- orthorhombic O₃SrTc, transition: Néel: r²SCAN linear response Curie-Weiss temperature from linear response -941 K, energy width of the spin-wave dispersion from a linear-response (LR) calculation 218 meV, spin-wave speed c from linear-response exchange parameters 77.7 km s⁻¹